Computed values

Calculations on CsNaCu6S4 (space group Cmcm) with r2SCAN yield a calculated band gap of 0.70 eV. Calculations on CoPdP (space group No. 129) with PBE yield a calculated band gap of 0.00 eV. Calculations on RbLuF4 (space group No. 166) with HSE06 yield a calculated band gap of 8.88 eV. With HSE06, we obtain for calcium metaborate (CaB2O4) (space group No. 15) a calculated band gap of 7.28 eV. Calculations on MgC2O4 (space group P21/c) with HSE06 yield a calculated band gap of 5.23 eV. With HSE06, we obtain for K5Na3Pt4As8 (space group No. 25) a calculated band gap of 0.77 eV. With HSE06, we obtain for CsBaNb2S6 (space group No. 164) a calculated band gap of 0.44 eV. Calculations on LiInI2 (space group No. 140) with HSE06 yield a calculated band gap of 1.30 eV. Calculations on La2SbAs2 (space group P4/nmm) with r2SCAN yield a calculated band gap of 0.00 eV. Calculations on chlorine difluoride (ClF2) (space group No. 2) with r2SCAN+rVV10 yield a calculated band gap of 2.16 eV. With HSE06, we obtain for Sc3AlO6 (space group No. 33) a calculated band gap of 6.07 eV. With r2SCAN, we obtain for LaMgSb (space group No. 139) a calculated band gap of 0.00 eV. Calculations on In2CrWO6 (space group No. 148) with r2SCAN yield a calculated band gap of 0.00 eV. With PBE, we obtain for BaGeB2O6 (space group No. 1) a calculated band gap of 4.24 eV. Calculations on Rb2CuInBr6 (space group No. 87) with HSE06 yield a calculated band gap of 0.94 eV. Calculations on Cd3BeS4 (space group No. 31) with HSE06 yield a calculated band gap of 2.79 eV. Calculations on tin hypothiodiphosphate (Sn2P2S6) (space group No. 1) with HSE06 yield a calculated band gap of 2.79 eV. With r2SCAN, we obtain for orthorhombic perovskite NdCuO3 (remark: 4f levels left out) a calculated band gap of 0.64 eV. Calculations on Cs2PoO3 (space group No. 150) with HSE06 yield a calculated band gap of 4.44 eV. Calculations on CaLa3Mn4O12 (space group No. 6) with r2SCAN yield a calculated band gap of 0.00 eV. With PBE, we obtain for Ti3NiB2 (space group No. 47) a calculated band gap of 0.00 eV. Calculations on Li4Ta2O7 (space group I4/mmm) with r2SCAN yield a calculated band gap of 2.85 eV. With HSE06, we obtain for Cs3SeS2 (space group P-62m) a calculated band gap of 2.11 eV. Calculations on BaCuGaH6 (space group No. 156) with HSE06 yield a calculated band gap of 1.58 eV. Calculations on Cs2FeAuCl6 (space group No. 139) with r2SCAN+rVV10 yield a calculated band gap of 0.50 eV. Calculations on RbLiHgCl4 (space group I-4) with HSEsol yield a calculated band gap of 4.06 eV. Calculations on sodium metaborate (NaBO2) (space group No. 36) with HSE06 yield a calculated band gap of 5.91 eV. Calculations on LiGaI3 (space group No. 11) with HSE06 yield a calculated band gap of 3.29 eV. Calculations on HfVF8 (space group No. 66) with HSE06 yield a calculated band gap of 4.02 eV. With PBE, we obtain for WCoSi (space group Cmcm) a calculated band gap of 0.00 eV. Calculations on BaCuBS3 (space group No. 12) with r2SCAN yield a calculated band gap of 1.55 eV. With HSE06, we obtain for BaSrDyNbO6 (space group No. 216) (remark: 4f levels left out) a calculated band gap of 4.55 eV.